Calculated properties

CoZrF6 (R-3), at 3 GPa by SevenNet-0 (machine-learned potential) -> lowest optical phonon frequency at Γ (imaginary shown as negative) 99.95 cm⁻¹
Ca4CuZn (P4/mmm) by HSEsol -> calculated energy gap 0.0 eV
Pb2CdSnS4 (R-3m) by r2SCAN -> ρ 6.575 g cm⁻³, mean nearest-neighbour distance 2.870 Å, a 4.101 Å, cell length c 40.25 Å, ⟨d⟩ from the S site to its 6 NNs 2.904 Å
CoPtCu (Imm2) by PET-OMat-S (machine-learned potential) -> formation energy from the elements 0.0 eV/atom
Ca2PtO4 (Cmmm) by PBEsol -> formation energy from the elements -2.1 eV/atom
L12 TiPd3, -3% uniaxial strain along [111] by LAK -> strain-induced change in total energy 12.08 meV per atom, σ_uniaxial (tensile > 0) -8.200 GPa
ilmenite-type ZnTiO3 (R-3), +2.4% biaxial strain in the (0001) plane, other dimensions held by HSE06 -> calculated energy gap 4.7 eV [expt.: unstrained ZnTiO3 (R-3): band gap 3.1 eV]
In2GaP3 (P3m1), -2.25% biaxial strain in the (0001) plane, other dimensions held by HSE06 -> calculated energy gap 1.6 eV